Computed values

Compound	Symmetry	Functional	Remark	ΔE_mix vs. C2/m YScAg4 and C2/m YScHg4 [meV per atom]
YScAgHg3	P1	GGA-PBEsol	doubtful: the cell and its end members may not have kept one structure	2.985
Y2Sc2Ag7Hg	P1, triclinic	GGA-PBEsol	doubtful: the cell and its end members may not have kept one structure	-15.00